Simulation summary

* CuNiCo (P3m1, no. 156), at 4 GPa: DFT (PBEsol) local orbital moment on the most magnetic species 0.065 μB
* Mn₃Ge (Pm3̄m, no. 221), +3% strain applied along the [001] axis: DFT (PBEsol) local orbital moment on the most magnetic species 0.012 μB, E(ε) − E(0) 2.555 meV/atom, σ_uniaxial (tensile > 0) 2.824 GPa
* CoMoTiMn (P4mm, no. 99): DFT (PBEsol) local orbital moment on the most magnetic species 0.001 μB
* SrMnF6 (P312): DFT (PBEsol) (remark: doubtful: the differences between the cells may be largely numerical noise or rounding) local orbital moment on the most magnetic species -0.024 μB
* Ir₂FeCr (Pmmm, no. 47), (001)-plane biaxial strain: +1%: r2SCAN meta-GGA (remark: doubtful) local orbital moment on the most magnetic species 0.080 μB, E(ε) − E(0) 9.779 meV/atom, mean in-plane normal stress in the tension-positive convention 6.349 GPa
* RhIrMnV (Pmmm, no. 47): r2SCAN meta-GGA (remark: doubtful) local orbital moment on the most magnetic species 0.026 μB, VRH Poisson's ratio 0.280, isotropic aggregate VP 5.358 km/s, aggregate shear-wave velocity VS 2.964 km/s, elastic-constant Debye temperature TD 412.1 K
* NiCoRhV (Pmmm, no. 47): DFT (PBEsol) local orbital moment on the most magnetic species 0.034 μB
* AlNiIrMn (Pmmm, no. 47): DFT (PBEsol) local orbital moment on the most magnetic species 0.029 μB
* AlFeCo (I4mm, no. 107): DFT-LDA local orbital moment on the most magnetic species 0.057 μB
* IrMnMoGe (F4̄3m, no. 216), uniaxial ε_[001] = +2%, ε⊥ = 0: DFT (PBEsol) (remark: doubtful) local orbital moment on the most magnetic species 0.056 μB, E(ε) − E(0) 5.469 meV/atom, σ_uniaxial (tensile > 0) 6.451 GPa
* Hg2CuTi-type CoMn₂Ge: DFT (PBEsol) (remark: doubtful) local orbital moment on the most magnetic species 0.018 μB
* Al₆MnGe₂ (P6̄2m, no. 189), at the lattice parameters of MnAl₆Sn₂: r2SCAN meta-GGA (remark: doubtful) local orbital moment on the most magnetic species 0.013 μB
* FeIr6Cu (P4/mmm): r2SCAN meta-GGA (remark: doubtful) local orbital moment on the most magnetic species 0.105 μB
* ZnCo₃ (R3̄m, no. 166): optPBE-vdW local orbital moment on the most magnetic species 0.082 μB
* Cu₃Co (Cmmm, no. 65): r2SCAN meta-GGA local orbital moment on the most magnetic species 0.089 μB, VRH Poisson's ratio 0.339, isotropic aggregate VP 5.177 km/s, aggregate shear-wave velocity VS 2.553 km/s, elastic-constant Debye temperature TD 378.7 K
* FeRh₂Nb (P4/mmm, no. 123): DFT (PBEsol) local orbital moment on the most magnetic species 0.066 μB
* CuAgNiCo (Pmm2, no. 25), +1% strain applied along the [001] axis: DFT-LDA local orbital moment on the most magnetic species 0.111 μB, E(ε) − E(0) 0.624 meV/atom, σ_uniaxial (tensile > 0) 1.802 GPa
* AgPt₂Fe (P4/mmm, no. 123), at the lattice parameters of FePt₂Zn: N12 local orbital moment on the most magnetic species 0.047 μB
* Ga₄Fe₃Mn (P4/mmm, no. 123): DFT-LDA local orbital moment on the most magnetic species 0.044 μB, VRH Poisson's ratio 0.302, isotropic aggregate VP 6.045 km/s, aggregate shear-wave velocity VS 3.222 km/s, elastic-constant Debye temperature TD 475.8 K
* Fe₂CrCSn (P4/mmm, no. 123), +2% equibiaxial strain in (001), other strain components zero: r2SCAN meta-GGA (remark: doubtful) local orbital moment on the most magnetic species 0.052 μB, E(ε) − E(0) 10.61 meV/atom, mean in-plane normal stress in the tension-positive convention 6.225 GPa
* Pt₂MnSb (I4/mmm, no. 139): DFT-LDA local orbital moment on the most magnetic species 0.015 μB
* CuCoMnV (Pmmm, no. 47): r2SCAN meta-GGA (remark: doubtful) local orbital moment on the most magnetic species 0.016 μB, VRH Poisson's ratio 0.252, isotropic aggregate VP 5.425 km/s, aggregate shear-wave velocity VS 3.124 km/s, elastic-constant Debye temperature TD 450.1 K
* MnTiF6 (Fm-3m), -1.5% biaxial strain in the (111) plane, other dimensions held: DFT (PBEsol) (remark: doubtful: the differences between the cells may be largely numerical noise or rounding) local orbital moment on the most magnetic species -0.001 μB
* B2 FeCo, uniaxial ε_[001] = +1.6%, ε⊥ = 0: rVV10 local orbital moment on the most magnetic species 0.061 μB, E(ε) − E(0) 2.343 meV/atom, σ_uniaxial (tensile > 0) 4.105 GPa